Relaxed structures from a DFT study of the reaction O-Ga(NMe2)2* + H2O → O-Ga(NMe2)(OH)* + HNMe2 (co-reactant's ligand exchange; following O-H* + Ga(NMe2)3 → O-Ga(NMe2)2* + HNMe2; the grafted Ga is bonded to one O and one OH of the surface) on hydroxylated β-Ga2O3(010), with 5.8 terminal OH and 5.8 bridging OH per nm²

They can include metastable forms and reference structures, such as a clean host or a free molecule. Learned potentials proposed many of the starting structures, and made any amorphous part.

A slab (C2Ga49H38NO89), relaxed in r2SCAN+rVV10 with the first 64 atoms held:
179
Lattice="11.595 0 0 -2.9132 11.8541 0 0 0 27.5" pbc="T T F"
H 0.086 2.013 6
H 5.876 2.017 6.003
H 3.481 5.823 6.08
H 9.279 5.826 6.08
H 0.776 6.104 6.14
H 6.575 6.106 6.142
H 3.143 9.469 6.338
H 8.938 9.467 6.337
O 2.661 6.245 6.366
O 8.458 6.245 6.366
O -0.102 5.953 6.536
O 5.697 5.956 6.538
O 2.764 10.25 6.752
O 8.56 10.249 6.75
O -0.211 1.915 6.909
O 5.583 1.913 6.912
H -0.789 7.461 7.334
H 5.008 7.463 7.335
H 4.661 0.448 7.402
H 10.461 0.448 7.402
H -1.98 11.414 7.382
H 3.818 11.414 7.382
H 4.384 3.201 7.571
H 10.173 3.206 7.567
Ga 0.117 4.928 8.009
Ga 5.914 4.929 8.009
Ga 2.827 6.977 7.999
Ga 8.624 6.977 8
O 1.466 0.061 8.066
O 7.262 0.062 8.067
O -1.32 7.886 8.054
O 4.476 7.888 8.054
O 1.3 11.826 8.138
O 7.098 11.827 8.137
O 1.547 3.789 8.156
O 7.344 3.789 8.156
O 4.306 3.982 8.152
O 10.102 3.982 8.155
O 1.374 8.075 8.206
O 7.172 8.075 8.206
Ga 1.709 9.922 8.244
Ga 7.506 9.922 8.244
Ga 1.116 1.959 8.26
Ga 6.912 1.959 8.261
Ga 2.921 4.041 9.534
Ga 8.717 4.042 9.535
Ga 4.236 1.048 9.644
Ga 10.034 1.049 9.644
O 2.686 2.036 9.598
O 8.483 2.036 9.598
O 0.06 5.902 9.586
O 5.857 5.903 9.587
O 2.857 5.961 9.554
O 8.654 5.961 9.554
Ga -0.03 7.827 9.558
Ga 5.768 7.827 9.558
O 0.17 9.834 9.603
O 5.967 9.835 9.604
Ga -1.381 10.825 9.586
Ga 4.416 10.825 9.586
O 2.834 9.941 9.747
O 8.632 9.941 9.747
O 0.026 1.931 9.768
O 5.823 1.93 9.769
O 4.148 3.983 11.05
O 9.952 3.971 11.04
O -1.293 7.888 11.035
O 7.338 3.846 11.123
O 1.541 3.851 11.138
Ga -0.038 4.839 11.071
Ga 5.763 4.841 11.072
Ga 2.904 6.999 11.08
Ga 8.69 7.016 11.058
O 4.51 7.874 11.058
O 1.334 8.015 11.139
O 7.123 8.015 11.139
O 4.274 0.046 11.19
O 10.071 0.047 11.186
Ga 1.328 1.871 11.22
Ga 7.124 1.867 11.219
Ga 1.555 9.992 11.214
Ga 7.34 9.989 11.208
O -1.396 11.815 11.157
O 4.389 11.812 11.157
Ga 8.776 4.038 12.547
Ga -0.118 7.822 12.549
O 8.571 2.058 12.648
Ga 2.983 4.049 12.564
O 0.057 5.912 12.568
O 5.85 5.891 12.579
O 2.823 5.968 12.608
O 8.623 5.954 12.558
Ga 5.663 7.811 12.609
O 5.884 9.802 12.639
Ga 4.346 1.067 12.731
Ga 10.145 1.063 12.731
O 0.17 1.917 12.742
O 5.96 1.928 12.738
O 2.769 2.064 12.664
O 0.092 9.797 12.659
O 8.501 9.945 12.737
Ga -1.482 10.812 12.709
Ga 4.319 10.814 12.715
O 2.711 9.928 12.754
O 4.275 3.997 14.013
O 10.095 4.023 13.976
O -1.412 7.836 14.011
O 7.428 3.896 14.144
Ga 0.077 4.924 14.1
Ga 5.869 4.882 14.098
Ga 8.592 6.942 14.097
O 4.446 7.817 14.103
O 1.616 3.92 14.183
Ga 2.851 6.966 14.161
O 1.265 7.936 14.177
O 7.051 7.935 14.153
Ga 1.449 9.954 14.238
Ga 7.212 9.965 14.208
O 4.256 0.027 14.251
O 10.061 0.041 14.255
Ga 1.388 1.903 14.259
Ga 7.205 1.902 14.251
O -1.435 11.827 14.267
O 4.338 11.84 14.255
Ga 3.177 3.997 15.518
Ga 9.02 3.995 15.49
Ga -0.283 7.837 15.485
O 5.817 9.73 15.538
O 0.006 1.969 15.647
O 2.754 2.159 15.638
O 8.579 2.169 15.622
O 8.653 5.894 15.627
O 0.03 9.671 15.598
O 5.809 1.964 15.65
O 2.828 5.883 15.694
O 5.872 5.873 15.655
O 0.044 5.972 15.658
Ga 5.636 7.841 15.672
O 8.544 9.846 15.663
Ga 4.193 1.034 15.806
Ga 9.995 1.015 15.836
O 2.72 9.912 15.772
Ga -1.43 10.785 15.788
Ga 4.385 10.811 15.801
H 5.754 2.734 16.242
H -0.019 2.721 16.264
H -0.46 5.397 16.317
H 5.361 5.383 16.344
H 3.391 6.404 16.359
H 8.004 10.107 16.437
H 2.184 10.365 16.47
O 4.469 4.012 16.908
O 10.318 4.085 16.861
O 4.327 7.554 17.014
O -1.402 7.781 17.126
H 3.749 8.316 17.133
Ga 8.583 6.756 17.248
O 7.099 7.868 17.177
O 10.241 0.009 17.311
O 1.452 11.847 17.274
O 4.553 11.562 17.428
H -1.438 8.65 17.549
O -1.323 11.337 17.501
H 6.656 0.15 17.707
H 9.899 4.44 17.681
H 0.572 11.678 17.656
H 6.453 11.7 17.705
H 4.131 3.991 17.806
H 7.153 4.349 17.835
H -2.154 11.752 17.773
H 6.524 7.799 17.95
N 8.697 5.533 18.65
C 7.526 4.68 18.809
H 6.689 5.179 19.325
H 7.783 3.784 19.386
H -1.505 6.62 19.784
C 9.212 5.989 19.933
H 9.517 5.131 20.543
H 8.473 6.558 20.518

A slab (C2Ga49H38NO89), relaxed in r2SCAN+rVV10 with the first 64 atoms held:
179
Lattice="11.595 0 0 -2.9132 11.8541 0 0 0 27.5" pbc="T T F"
H 0.086 2.013 6
H 5.876 2.017 6.003
H 3.481 5.823 6.08
H 9.279 5.826 6.08
H 0.776 6.104 6.14
H 6.575 6.106 6.142
H 3.143 9.469 6.338
H 8.938 9.467 6.337
O 2.661 6.245 6.366
O 8.458 6.245 6.366
O -0.102 5.953 6.536
O 5.697 5.956 6.538
O 2.764 10.25 6.752
O 8.56 10.249 6.75
O -0.211 1.915 6.909
O 5.583 1.913 6.912
H -0.789 7.461 7.334
H 5.008 7.463 7.335
H 4.661 0.448 7.402
H 10.461 0.448 7.402
H -1.98 11.414 7.382
H 3.818 11.414 7.382
H 4.384 3.201 7.571
H 10.173 3.206 7.567
Ga 0.117 4.928 8.009
Ga 5.914 4.929 8.009
Ga 2.827 6.977 7.999
Ga 8.624 6.977 8
O 1.466 0.061 8.066
O 7.262 0.062 8.067
O -1.32 7.886 8.054
O 4.476 7.888 8.054
O 1.3 11.826 8.138
O 7.098 11.827 8.137
O 1.547 3.789 8.156
O 7.344 3.789 8.156
O 4.306 3.982 8.152
O 10.102 3.982 8.155
O 1.374 8.075 8.206
O 7.172 8.075 8.206
Ga 1.709 9.922 8.244
Ga 7.506 9.922 8.244
Ga 1.116 1.959 8.26
Ga 6.912 1.959 8.261
Ga 2.921 4.041 9.534
Ga 8.717 4.042 9.535
Ga 4.236 1.048 9.644
Ga 10.034 1.049 9.644
O 2.686 2.036 9.598
O 8.483 2.036 9.598
O 0.06 5.902 9.586
O 5.857 5.903 9.587
O 2.857 5.961 9.554
O 8.654 5.961 9.554
Ga -0.03 7.827 9.558
Ga 5.768 7.827 9.558
O 0.17 9.834 9.603
O 5.967 9.835 9.604
Ga -1.381 10.825 9.586
Ga 4.416 10.825 9.586
O 2.834 9.941 9.747
O 8.632 9.941 9.747
O 0.026 1.931 9.768
O 5.823 1.93 9.769
O 4.148 3.981 11.05
O 9.953 3.971 11.042
O -1.293 7.886 11.036
O 7.339 3.846 11.124
O 1.541 3.852 11.137
Ga -0.037 4.84 11.071
Ga 5.763 4.839 11.07
Ga 2.904 6.999 11.079
Ga 8.69 7.014 11.061
O 4.51 7.875 11.058
O 1.334 8.015 11.139
O 7.123 8.013 11.139
O 4.275 0.047 11.19
O 10.07 0.047 11.185
Ga 1.329 1.871 11.219
Ga 7.125 1.867 11.218
Ga 1.555 9.993 11.214
Ga 7.34 9.987 11.206
O -1.396 11.815 11.157
O 4.39 11.812 11.157
Ga 8.779 4.039 12.547
Ga -0.118 7.822 12.548
Ga 2.981 4.051 12.564
O 0.057 5.912 12.57
O 5.849 5.888 12.576
O 2.822 5.97 12.608
O 8.624 5.954 12.565
Ga 5.663 7.808 12.61
O 5.884 9.8 12.638
Ga 4.346 1.07 12.73
Ga 10.146 1.062 12.73
O 0.168 1.919 12.738
O 5.961 1.929 12.738
O 2.767 2.065 12.663
O 8.572 2.059 12.651
O 0.092 9.797 12.659
O 8.5 9.944 12.734
Ga -1.483 10.81 12.708
Ga 4.319 10.814 12.714
O 2.711 9.93 12.753
O 4.271 3.993 14.012
O 10.092 4.027 13.989
O -1.409 7.833 14.012
O 7.425 3.897 14.144
Ga 0.075 4.925 14.103
Ga 5.863 4.881 14.094
Ga 8.594 6.941 14.107
O 4.449 7.817 14.104
O 1.612 3.921 14.184
Ga 2.853 6.969 14.162
O 1.267 7.94 14.177
O 7.051 7.93 14.15
Ga 1.451 9.96 14.237
Ga 7.208 9.961 14.204
O 4.258 0.032 14.251
O 10.057 0.038 14.252
Ga 1.389 1.9 14.254
Ga 7.204 1.899 14.251
O -1.436 11.825 14.265
O 4.34 11.839 14.256
Ga 3.175 3.997 15.518
Ga 8.992 4.002 15.485
Ga -0.28 7.851 15.483
O 5.821 9.729 15.54
O 0.01 1.957 15.637
O 5.81 1.966 15.649
O 2.753 2.159 15.634
O 8.575 2.173 15.628
O 8.665 5.891 15.641
O 0.032 9.683 15.597
O 8.555 9.832 15.642
O 2.827 5.883 15.692
O 5.869 5.864 15.653
O 0.052 5.984 15.658
Ga 5.643 7.836 15.679
Ga 4.193 1.038 15.808
Ga 9.995 1.012 15.83
O 2.72 9.914 15.772
Ga -1.433 10.791 15.791
Ga 4.388 10.809 15.802
H -0.052 2.742 16.211
H 5.774 2.726 16.255
H -0.436 5.445 16.339
H 5.352 5.374 16.338
H 3.39 6.408 16.356
H 8.017 10.004 16.437
H 2.184 10.367 16.47
O 10.341 4.063 16.833
O 4.459 4.013 16.914
O 4.318 7.55 17.005
O -1.38 7.776 17.129
O 7.116 7.86 17.134
H 3.744 8.314 17.125
O 10.235 0.057 17.336
Ga 8.605 6.75 17.276
O 1.451 11.85 17.275
O 4.551 11.563 17.428
O -1.339 11.337 17.504
H -1.401 8.633 17.577
H 6.649 0.141 17.709
H 10.029 4.032 17.743
H 0.572 11.684 17.66
H 6.444 11.733 17.717
H 4.113 4.006 17.81
H -2.176 11.746 17.771
H 6.6 7.854 17.95
H 6.679 4.939 18.287
H 7.902 3.735 18.735
N 8.53 5.779 18.827
C 7.52 4.75 18.96
H 10.136 4.622 19.635
H -1.193 6.371 19.558
C 9.642 5.608 19.73
H 7.122 4.714 19.984
H 9.315 5.684 20.776

A slab (C2Ga49H38NO89), relaxed in r2SCAN+rVV10 with the first 64 atoms held:
179
Lattice="11.595 0 0 -2.9132 11.8541 0 0 0 27.5" pbc="T T F"
H 0.086 2.013 6
H 5.876 2.017 6.003
H 3.481 5.823 6.08
H 9.279 5.826 6.08
H 0.776 6.104 6.14
H 6.575 6.106 6.142
H 3.143 9.469 6.338
H 8.938 9.467 6.337
O 2.661 6.245 6.366
O 8.458 6.245 6.366
O -0.102 5.953 6.536
O 5.697 5.956 6.538
O 2.764 10.25 6.752
O 8.56 10.249 6.75
O -0.211 1.915 6.909
O 5.583 1.913 6.912
H -0.789 7.461 7.334
H 5.008 7.463 7.335
H 4.661 0.448 7.402
H 10.461 0.448 7.402
H -1.98 11.414 7.382
H 3.818 11.414 7.382
H 4.384 3.201 7.571
H 10.173 3.206 7.567
Ga 0.117 4.928 8.009
Ga 5.914 4.929 8.009
Ga 2.827 6.977 7.999
Ga 8.624 6.977 8
O 1.466 0.061 8.066
O 7.262 0.062 8.067
O -1.32 7.886 8.054
O 4.476 7.888 8.054
O 1.3 11.826 8.138
O 7.098 11.827 8.137
O 1.547 3.789 8.156
O 7.344 3.789 8.156
O 4.306 3.982 8.152
O 10.102 3.982 8.155
O 1.374 8.075 8.206
O 7.172 8.075 8.206
Ga 1.709 9.922 8.244
Ga 7.506 9.922 8.244
Ga 1.116 1.959 8.26
Ga 6.912 1.959 8.261
Ga 2.921 4.041 9.534
Ga 8.717 4.042 9.535
Ga 4.236 1.048 9.644
Ga 10.034 1.049 9.644
O 2.686 2.036 9.598
O 8.483 2.036 9.598
O 0.06 5.902 9.586
O 5.857 5.903 9.587
O 2.857 5.961 9.554
O 8.654 5.961 9.554
Ga -0.03 7.827 9.558
Ga 5.768 7.827 9.558
O 0.17 9.834 9.603
O 5.967 9.835 9.604
Ga -1.381 10.825 9.586
Ga 4.416 10.825 9.586
O 2.834 9.941 9.747
O 8.632 9.941 9.747
O 0.026 1.931 9.768
O 5.823 1.93 9.769
O 4.149 3.983 11.05
O 9.952 3.971 11.04
O -1.293 7.888 11.036
O 7.338 3.846 11.123
O 1.541 3.851 11.138
Ga -0.037 4.838 11.07
Ga 5.763 4.841 11.072
Ga 2.904 6.999 11.08
Ga 8.69 7.016 11.058
O 4.51 7.874 11.058
O 1.334 8.015 11.14
O 7.123 8.015 11.14
O 4.275 0.046 11.19
O 10.071 0.047 11.186
Ga 1.329 1.871 11.22
Ga 7.125 1.867 11.219
Ga 1.555 9.992 11.215
Ga 7.341 9.989 11.208
O -1.396 11.815 11.157
O 4.389 11.812 11.157
Ga 8.777 4.038 12.547
Ga -0.118 7.822 12.549
O 8.572 2.058 12.648
Ga 2.983 4.049 12.564
O 0.057 5.913 12.567
O 5.85 5.891 12.578
O 2.823 5.968 12.607
O 8.623 5.954 12.559
Ga 5.663 7.811 12.609
O 5.884 9.802 12.639
Ga 4.347 1.067 12.731
Ga 10.146 1.063 12.732
O 0.17 1.917 12.742
O 5.96 1.928 12.738
O 2.769 2.064 12.664
O 0.092 9.797 12.66
O 8.502 9.945 12.737
Ga -1.482 10.812 12.709
Ga 4.319 10.814 12.714
O 2.711 9.929 12.754
O 4.276 3.997 14.014
O 10.096 4.023 13.976
O -1.411 7.835 14.012
O 7.428 3.896 14.145
Ga 0.078 4.924 14.099
Ga 5.87 4.882 14.097
Ga 8.593 6.941 14.098
O 4.446 7.818 14.103
O 1.617 3.92 14.183
Ga 2.852 6.966 14.161
O 1.266 7.936 14.177
O 7.051 7.935 14.154
Ga 1.451 9.954 14.239
Ga 7.212 9.965 14.209
O 4.257 0.028 14.251
O 10.061 0.041 14.256
Ga 1.389 1.903 14.259
Ga 7.206 1.902 14.251
O -1.434 11.826 14.268
O 4.339 11.84 14.255
Ga 3.178 3.997 15.518
Ga 9.021 3.995 15.49
Ga -0.282 7.837 15.484
O 5.818 9.73 15.54
O 0.007 1.969 15.647
O 5.809 1.964 15.65
O 2.754 2.16 15.638
O 8.579 2.169 15.621
O 8.654 5.894 15.629
O 0.031 9.671 15.598
O 2.829 5.883 15.694
O 5.872 5.873 15.655
O 0.045 5.972 15.657
Ga 5.636 7.841 15.672
O 8.545 9.846 15.664
Ga 4.193 1.034 15.806
Ga 9.995 1.016 15.837
O 2.721 9.913 15.774
Ga -1.429 10.785 15.788
Ga 4.387 10.813 15.801
H 5.757 2.733 16.243
H -0.017 2.721 16.264
H -0.458 5.397 16.316
H 5.359 5.384 16.343
H 3.392 6.405 16.359
H 8.005 10.106 16.438
H 2.185 10.368 16.471
O 4.469 4.013 16.909
O 10.32 4.084 16.86
O 4.326 7.554 17.014
O -1.398 7.78 17.126
H 3.747 8.316 17.13
O 7.1 7.864 17.179
O 10.243 0.013 17.314
Ga 8.587 6.756 17.251
O 1.453 11.848 17.274
O 4.556 11.572 17.426
O -1.323 11.336 17.502
H -1.43 8.648 17.552
H 6.658 0.159 17.703
H 9.895 4.439 17.677
H 0.572 11.679 17.656
H 6.455 11.708 17.709
H 4.129 3.995 17.807
H -2.155 11.751 17.773
H 7.102 4.405 17.875
H 6.528 7.798 17.953
N 8.708 5.532 18.65
C 7.528 4.698 18.841
H 7.792 3.778 19.377
H 6.729 5.199 19.41
H -1.429 6.576 19.741
C 9.281 5.961 19.917
H 9.591 5.089 20.505
H 8.577 6.538 20.537

A slab (C2Ga49H38NO89), relaxed in r2SCAN+rVV10 with the first 64 atoms held:
179
Lattice="11.595 0 0 -2.9132 11.8541 0 0 0 27.5" pbc="T T F"
H 0.086 2.013 6
H 5.876 2.017 6.003
H 3.481 5.823 6.08
H 9.279 5.826 6.08
H 0.776 6.104 6.14
H 6.575 6.106 6.142
H 3.143 9.469 6.338
H 8.938 9.467 6.337
O 2.661 6.245 6.366
O 8.458 6.245 6.366
O -0.102 5.953 6.536
O 5.697 5.956 6.538
O 2.764 10.25 6.752
O 8.56 10.249 6.75
O -0.211 1.915 6.909
O 5.583 1.913 6.912
H -0.789 7.461 7.334
H 5.008 7.463 7.335
H 4.661 0.448 7.402
H 10.461 0.448 7.402
H -1.98 11.414 7.382
H 3.818 11.414 7.382
H 4.384 3.201 7.571
H 10.173 3.206 7.567
Ga 0.117 4.928 8.009
Ga 5.914 4.929 8.009
Ga 2.827 6.977 7.999
Ga 8.624 6.977 8
O 1.466 0.061 8.066
O 7.262 0.062 8.067
O -1.32 7.886 8.054
O 4.476 7.888 8.054
O 1.3 11.826 8.138
O 7.098 11.827 8.137
O 1.547 3.789 8.156
O 7.344 3.789 8.156
O 4.306 3.982 8.152
O 10.102 3.982 8.155
O 1.374 8.075 8.206
O 7.172 8.075 8.206
Ga 1.709 9.922 8.244
Ga 7.506 9.922 8.244
Ga 1.116 1.959 8.26
Ga 6.912 1.959 8.261
Ga 2.921 4.041 9.534
Ga 8.717 4.042 9.535
Ga 4.236 1.048 9.644
Ga 10.034 1.049 9.644
O 2.686 2.036 9.598
O 8.483 2.036 9.598
O 0.06 5.902 9.586
O 5.857 5.903 9.587
O 2.857 5.961 9.554
O 8.654 5.961 9.554
Ga -0.03 7.827 9.558
Ga 5.768 7.827 9.558
O 0.17 9.834 9.603
O 5.967 9.835 9.604
Ga -1.381 10.825 9.586
Ga 4.416 10.825 9.586
O 2.834 9.941 9.747
O 8.632 9.941 9.747
O 0.026 1.931 9.768
O 5.823 1.93 9.769
O 4.153 3.979 11.046
O 4.514 7.88 11.044
O 7.343 3.842 11.135
O 1.541 3.858 11.123
O 9.95 3.976 11.053
Ga 5.766 4.834 11.066
Ga -0.037 4.851 11.084
Ga 2.897 7.017 11.063
Ga 8.707 7.002 11.071
O -1.281 7.877 11.065
O 1.327 8.012 11.134
O 7.135 8.013 11.141
O 10.08 0.041 11.187
O 4.261 0.053 11.188
Ga 1.324 1.877 11.212
Ga 7.126 1.863 11.219
Ga 1.54 9.991 11.205
Ga 7.35 9.986 11.216
O -1.418 11.822 11.15
O 4.408 11.811 11.159
Ga 2.97 4.065 12.547
O 2.762 2.077 12.646
Ga 8.785 4.038 12.562
O 0.031 5.885 12.603
O 5.874 5.895 12.565
O 2.819 5.975 12.581
O 8.641 5.963 12.588
Ga -0.117 7.814 12.617
Ga 5.69 7.809 12.565
O 0.087 9.814 12.627
Ga 4.337 1.074 12.729
Ga 10.148 1.054 12.727
O 5.969 1.897 12.737
O 0.141 1.964 12.728
O 8.571 2.045 12.667
O 5.888 9.799 12.658
O 2.698 9.96 12.725
Ga -1.482 10.807 12.696
Ga 4.313 10.81 12.718
O 8.505 9.924 12.761
O 4.278 4.022 13.988
O 4.43 7.793 14.026
O 7.393 3.859 14.141
O 10.071 3.968 14.053
Ga 0.036 4.899 14.146
Ga 5.872 4.897 14.088
Ga 2.808 6.989 14.116
Ga 8.667 7.006 14.111
O -1.314 7.823 14.136
O 1.263 7.969 14.115
O 1.437 0.02 14.205
Ga 1.387 1.934 14.214
O 1.614 3.93 14.159
O 7.072 7.953 14.173
Ga 7.216 9.947 14.237
Ga 1.419 10 14.21
O 10.073 0.03 14.261
O 4.271 0.062 14.265
Ga 7.195 1.855 14.255
O 4.353 11.792 14.297
Ga 3.192 3.975 15.489
Ga 8.873 4.005 15.477
O 8.609 5.874 15.542
O -0.024 9.814 15.508
O 5.817 1.973 15.63
O 2.757 2.156 15.6
O 5.896 5.918 15.635
Ga 5.519 7.828 15.555
O 5.842 9.679 15.613
O 2.768 9.764 15.593
O 0.053 2.018 15.728
O 8.592 2.163 15.654
O 0.035 5.894 15.719
O 2.774 5.873 15.659
Ga -0.082 7.907 15.689
Ga 4.207 1.031 15.843
Ga 10.032 1.047 15.81
O 8.531 9.894 15.812
Ga 4.337 10.732 15.833
Ga -1.441 10.89 15.763
H 0.918 5.822 16.128
H 5.78 2.74 16.227
H 5.391 5.455 16.345
H 2.335 9.192 16.293
H 3.27 6.391 16.363
H 0.624 1.689 16.453
H 7.959 10.352 16.478
H 9.416 8.531 16.793
O 4.477 4.047 16.866
O 4.428 7.475 17.017
O -1.557 7.817 17.041
O 1.348 7.956 16.951
O 1.442 0.04 17.281
O 10.162 -0.001 17.288
O 9.434 4.435 17.318
Ga 8.937 6.311 17.298
O 4.385 0.265 17.45
H 4.022 8.221 17.467
O 4.46 11.46 17.471
H 6.353 11.697 17.642
H -2.315 11.77 17.74
H 3.51 0.05 17.802
H 4.162 3.933 17.766
H 0.996 8.33 17.764
H 3.6 11.806 17.751
H 9.293 3.84 18.059
H 6.78 4.818 18.402
N 7.644 6.732 18.495
H 5.665 6.116 18.84
H 8.299 8.701 18.826
C 6.693 5.75 18.968
H 6.56 8.45 19.047
C 7.551 7.996 19.191
H 6.84 5.512 20.033
H 7.708 7.881 20.274
